scalar-relativistic CCSD(T) run on Nb–Re pair (neutral atoms, isolated), lowest-energy electronic solution found, vs. two non-interacting atoms (remark: not checked against measurements; lacks spin-orbit coupling, which matters here; less sure, as one determinant describes the pair poorly) finished: E_int at R = 1.1 Å = 129.3 eV, E_int at R = 1.2 Å = 75.74 eV, E_int at R = 1.3 Å = 42.75 eV, E_int at R = 1.4 Å = 22.39 eV, E_int at R = 1.5 Å = 9.983 eV, E_int at R = 2 Å = -4.416 eV
r²SCAN run on amorphous 4:2:3 indium-gallium-zinc oxide, O atom (bonded to 2 In and 2 Zn; 3.20 Å from the defect) at an O vacancy (charge +2; the missing O was bonded to 2 In and 2 Zn; nearest metals In at 2.2 Å, Zn at 2.3 Å, Zn at 2.4 Å, In at 2.5 Å and In at 3.4 Å) (remark: such values missed their lab check; a learned potential made the glass) finished: ¹⁷O quadrupolar coupling constant C_Q = 2.77 MHz, quadrupolar asymmetry = 0.58